GaAs (gallium(III) arsenide), nearest-neighbor O_As–v_As pair, net spin 1 μB at charge -1 and 0 μB at charge -2, in a metastable form at charge -1 by r2SCAN (remark: one charge is never the lowest (negative U); the same atoms are lower as another defect; such energies were too low in their lab check) -> vertical photoionization energy (electron release from charge -2) 0.43 eV, vertical emission energy if radiative (hole capture at charge -2) 0.52 eV
m-hafnium dioxide, nearest-neighbor Sc_Hf–Cuᵢ pair, net spin 0 μB at charge +2 and 1 μB at charge +1 by HSE06 (remark: the host also self-traps holes; such energies were too low in their lab check) -> vertical photoionization energy (hole release from charge +2) 2.01 eV
baddeleyite (zirconium oxide), Nᵢ, net spin 1 μB at charge +4 and 0 μB at charge +3, in a metastable form at charge +3 by HSE06 (remark: one charge is never the lowest (negative U); the host also self-traps holes; such energies were too low in their lab check) -> vertical photoionization energy (hole release from charge +4) 2.71 eV
C in Fd-3m, Al on C's site next to interstitial H, net spin 0 μB at charge 0 and 1 μB at charge -1 by HSE06 (remark: the pair isn't bound at some charges; such energies were too low in their lab check) -> vertical photoionization energy (electron release from charge -1) 2.73 eV, vertical emission energy if radiative (hole capture at charge -1) 2.57 eV
α-quartz silicon dioxide, nearest-neighbor B_Si–Cuᵢ pair, net spin 0 μB at charge 0 and 1 μB at charge -1 by r2SCAN (remark: one charge is never the lowest (negative U); such energies were too low in their lab check) -> vertical photoionization energy (electron release from charge -1) 3.36 eV, vertical emission energy if radiative (hole capture at charge -1) 3.24 eV
beta-silicon nitride, nearest-neighbor P_Si–P_Si pair, net spin 1 μB at charge -1 and 0 μB at charge -2 by r2SCAN (remark: it has rearranged away from the named sites; one charge is never the lowest (negative U); such energies were too low in their lab check) -> vertical photoionization energy (electron release from charge -2) 2.59 eV, vertical emission energy if radiative (hole capture at charge -2) 2.40 eV, vertical photoionization energy (hole release from charge -1) 4.95 eV
Si (silicon), nearest-neighbor Sb_Si–Te_Si pair, net spin 0 μB at charge +1 and 1 μB at charge 0 by r2SCAN (remark: it has rearranged away from the named sites; depends on the cell's size; such energies were too low in their lab check) -> vertical photoionization energy (electron release from charge 0) 0.10 eV, vertical emission energy if radiative (hole capture at charge 0) 0.68 eV, vertical photoionization energy (hole release from charge +1) 0.73 eV
ordered Hf₀.₅Zr₀.₅O₂ in Pc, N_O, on the O site with 2 Hf + 2 Zr neighbours at a mean 2.19 Å, net spin 1 μB at charge +4 and 0 μB at charge +3 by r2SCAN (remark: it has rearranged away from the named sites; one charge is never the lowest (negative U); the host also self-traps holes; such energies were too low in their lab check) -> vertical photoionization energy (hole release from charge +4) 1.69 eV
β-gallia in C2/m, Se_O, on the O site with 3 Ga neighbours at a mean 1.91 Å, net spin 1 μB at charge +1 and 0 μB at charge 0 by r2SCAN (remark: one charge is never the lowest (negative U); the host also self-traps holes; such energies were too low in their lab check) -> vertical photoionization energy (hole release from charge +1) 1.63 eV
hexagonal lanthanum(III) oxide, Cr_La, net spin 1 μB at charge +4 and 0 μB at charge +3 by HSE06 (remark: an unsure charge correction; the host also self-traps holes; such energies were too low in their lab check) -> vertical photoionization energy (hole release from charge +4) 1.43 eV
CaF₂ (calcium fluoride) in Fm3̄m, Hᵢ, net spin 0 μB at charge +1 and 1 μB at charge 0 by HSE06 (remark: one charge is never the lowest (negative U); such energies were too low in their lab check) -> vertical photoionization energy (electron release from charge 0) 9.12 eV, vertical emission energy if radiative (hole capture at charge 0) 0.33 eV
InGaZnO₄ (IGZO) in P2/m, nearest-neighbor Hf_In–W_In pair, with its cations ordered, on the In site with 6 O neighbours at a mean 2.19 Å and the In site with 6 O neighbours at a mean 2.19 Å, net spin 1 μB at charge +3 and 2 μB at charge +2, in a metastable form at charge +3 by HSE06 (remark: the pair isn't bound at some charges; such energies were too low in their lab check) -> vertical photoionization energy (electron release from charge +2) 1.62 eV, vertical emission energy if radiative (hole capture at charge +2) 1.40 eV
CdTe (cadmium telluride), Hᵢ, net spin 1 μB at charge 0 and 0 μB at charge -1 by DD-r2SCAN (remark: one charge is never the lowest (negative U); such values missed their lab check) -> vertical photoionization energy (electron release from charge -1) 1.58 eV, vertical emission energy if radiative (hole capture at charge -1) 0.21 eV
InP (indium(III) phosphide), Pd_In, net spin 2 μB at charge -1 and 1 μB at charge -2 by r2SCAN (remark: the spin is unsure; one charge would lose its carrier to a band; such energies were too low in their lab check) -> vertical photoionization energy (electron release from charge -2) 0.15 eV, vertical emission energy if radiative (hole capture at charge -2) 0.88 eV
wurtzite GaN in P63mc, F on N's site next to Sc on Ga's site, net spin 1 μB at charge +1 and 0 μB at charge 0 by r2SCAN (remark: one charge is never the lowest (negative U); it has rearranged away from the named sites; such energies were too low in their lab check) -> vertical photoionization energy (electron release from charge 0) 1.73 eV, vertical emission energy if radiative (hole capture at charge 0) 0.64 eV
α-aluminium oxide in R3̄c, nearest-neighbor Si_Al–Hᵢ pair, net spin 0 μB at charge 0 and 1 μB at charge -1 by r2SCAN (remark: such energies were too low in their lab check) -> vertical photoionization energy (electron release from charge -1) 3.26 eV, vertical emission energy if radiative (hole capture at charge -1) 3.90 eV